Calculated properties

Si2CN4 (Aea2), vanadium (V, which isn't a vacancy) on C's site | G₀W₀@r2SCAN + r2SCAN relaxation energies (remark: less sure for a partly filled d or f shell; an unsure finite-size correction; the carriers may be the host's own; a charge may not be stable; the host's gap may be too narrow; not converged with the cell's size; not checked against measurements) | transition level above valence band (-2/-3): 5.72 eV
beta-Si3N4, silicon-site hafnium paired with silicon-site carbon, net magnetization 1 μB (q = +1), 0 μB (q = 0), metastable geometry for q = 0 | HSE06 | transition level above valence band (+1/0): 1.03 eV | transition level below conduction band (+1/0): 4.73 eV
diamond cubic Si, fluorine interstitial defect paired with a substitutional zinc atom, total magnetization (μB): 1 for q = 0, 0 for q = -1 | HISS (remark: this method missed its lab check) | transition level above valence band (0/-1): 0.61 eV | transition level below conduction band (0/-1): 0.81 eV
beta-Ga2O3, vacancy on the gallium sublattice paired with gallium-site hafnium, Ga sites with 4 O ligands, mean bond length 1.84 Å, and 4 O ligands, mean bond length 1.84 Å, net spin moment 1 μB when the charge is +1 and 2 μB when it is 0, metastable geometry at charge +1 | HISS (remark: it has rearranged away from the named sites; one charge is never the lowest (negative U); may be a broken-symmetry spin state; its two charges lie on unlike sites; this method missed its lab check) | transition level above valence band (+1/0): 0.83 eV | transition level below conduction band (+1/0): 4.56 eV
Re_In point defect in suspended monolayer InSe | dielectric-dependent range-separated hybrid r2SCAN (remark: the defect holds the carrier little better than the perfect sheet does; such values missed their lab check) | transition level above valence band (+2/+1): 0.22 eV | transition level below conduction band (+2/+1): 2.96 eV | transition level relative to the vacuum level (+2/+1): -6.72 eV
monoclinic HfO2 (No. 14), nitrogen interstitial defect paired with hafnium-site titanium, net magnetization 0 μB (q = -1), 1 μB (q = -2), metastable geometry for q = -2 | HISS (remark: one charge is never the lowest (negative U); this method missed its lab check) | transition level above valence band (-1/-2): 4.47 eV | transition level below conduction band (-1/-2): 2.10 eV
Al7BN8 (Cm), interstitial Si, an ordered alloy | HSE06 (remark: a lower state may be missing; the host's gap may be too narrow; not converged with the cell's size; this method missed its lab check) | transition level above valence band (+2/+1): 3.18 eV | transition level below conduction band (+2/+1): 1.86 eV | transition level above valence band (-1/-2): 4.41 eV | transition level below conduction band (-1/-2): 0.64 eV
extra Ni atom in organosilicate glass (SiCOH), CH2 bridge fraction 25%, ensemble mean over amorphous models, lowest-energy site in each | r2SCAN (remark: not checked against measurements; the glass is a bond-switching model) | transition level above valence band (+2/+1): 0.45 eV | transition level above valence band (+1/0): 2.68 eV | transition level above valence band (0/-1): 4.03 eV
rhombohedral BaTiO3 (R3m), Pb on Ti's site | r2SCAN with HSE06 band edges (remark: spin-orbit coupling matters here, and is left out; the host's gap is unsure) | transition level above valence band (0/-2): 2.90 eV | transition level below conduction band (0/-2): 1.06 eV
an adatom of Ni on free-standing monolayer antimonene (buckled honeycomb) | dielectric-dependent range-separated hybrid r2SCAN (remark: such values missed their lab check) | transition level above valence band (0/-1): 2.35 eV | transition level below conduction band (0/-1): 0.17 eV | transition level relative to the vacuum level (0/-1): -3.28 eV
4H-SiC (P63mc), C on Si's site next to Mg on Si's site, on the quasi-cubic site of Si and the quasi-cubic site of Si, net spin 1 μB at charge -1 and 0 μB at charge -2 | DD-r2SCAN | transition level above valence band (-1/-2): 1.70 eV | transition level below conduction band (-1/-2): 1.80 eV
α-quartz GeO2 (P3121), F on O's site, net spin 0 μB at charge +1 and 1 μB at charge 0 | HSE06 (remark: one charge is never the lowest (negative U)) | transition level above valence band (+1/0): 4.72 eV | transition level below conduction band (+1/0): 0.86 eV